* Sn5S7 (space group P-3m1), -1.6% biaxial strain in the (0001) plane: r2SCAN+rVV10 density of states within about 0.4 eV of the Fermi level 0.353 states/eV per atom, mean in-plane stress, positive in tension -1.770 GPa
* tetragonal MoN (space group I4/mmm), lattice fixed to that of CrN: optB86b-vdW density of states within about 0.4 eV of the Fermi level 0.660 states/eV per atom
* HfTiVTa2C5 (space group Pm): r2SCAN+SOC density of states within about 0.4 eV of the Fermi level 0.312 states/eV per atom
* tetragonal Sn₂AgCuPd₄ (space group P4/nmm), pressurized to 8 GPa: WC density of states within about 0.4 eV of the Fermi level 0.382 states/eV per atom
* rhombohedral RhIr₃CaSr (space group R3̄m): DFT-PBEsol density of states within about 0.4 eV of the Fermi level 0.992 states/eV per atom
* rhombohedral In₃Ni₈Ag (space group R3m): DFT-PBEsol density of states within about 0.4 eV of the Fermi level 1.090 states/eV per atom
* monoclinic TaVO₄ (space group P2/c): DFT-PBEsol density of states within about 0.4 eV of the Fermi level 0.446 states/eV per atom, spin polarisation near the Fermi level 99.23 %, largest spin moment on one atom 1.533 μB
* monoclinic Pd₈Pt₂Mn (space group C2/m), in the ferromagnetic phase: DFT-PBEsol density of states within about 0.4 eV of the Fermi level 1.357 states/eV per atom, spin polarisation near the Fermi level 11.42 %, shear modulus (Hill average) 67.91 GPa, Young's modulus (Hill average) 183.9 GPa, largest spin moment on one atom 3.889 μB, Poisson's ratio (Hill average) 0.354
* orthorhombic BiAgPd₃Ni₃ (space group Amm2), non-spin-polarized: DFT-PBEsol density of states within about 0.4 eV of the Fermi level 1.221 states/eV per atom, energy relative to the ferromagnetic start 2.08 meV per Ni atom
* monoclinic Ti₅ScN₆ (space group C2/m), pressurized to 2 GPa: DFT-PBEsol density of states within about 0.4 eV of the Fermi level 0.372 states/eV per atom
* Fe2TeS6 (space group P42/mnm): DFT-PBEsol density of states within about 0.4 eV of the Fermi level 0.669 states/eV per atom, spin polarisation near the Fermi level -15.01 %, largest spin moment on one atom 1.279 μB
* orthorhombic MoCu₂Se₄ (space group Aem2): r2SCAN+rVV10 density of states within about 0.4 eV of the Fermi level 0.490 states/eV per atom, energy relative to the I-42m order 228.5 meV/atom
* NbSn3S2Se6 (space group P2/m), -1.5% uniaxial strain along [001]: vdW-DF2 density of states within about 0.4 eV of the Fermi level 0.277 states/eV per atom
* tetragonal BAlPSb (space group P4̄m2): TASK density of states within about 0.4 eV of the Fermi level 0.091 states/eV per atom
* tetragonal Zn₃Pt₁₂Cr (space group P4/mmm), (001) plane strained biaxially by -1.5%: WC density of states within about 0.4 eV of the Fermi level 0.836 states/eV per atom, spin polarisation near the Fermi level 15.91 %, largest spin moment on one atom 2.654 μB
* monoclinic Al₈Ta₂W (space group C2/m), ε_[001] = -1%, uniaxial: DFT-PBEsol density of states within about 0.4 eV of the Fermi level 0.396 states/eV per atom, energy relative to the unstrained cell 0.815 meV/atom, uniaxial stress, positive in tension -1.725 GPa